Simulation summary

compound & symmetry & method & remark & energy relative to the composition-weighted average of AgAuS and AgAuSe in their P21/m forms [meV per atom] \\
\hline
Ag$_{4}$Au$_{4}$SeS$_{3}$ & Cm & optB86b-vdW & doubtful: it includes the strain energy of another functional's geometry & 4.673 \\